Calculated properties

1. ZrMnPt6 (space group Fm-3m, cubic): r2SCAN magnetization 0.00 T, magnitude of the spin polarization at the Fermi level 0.00 %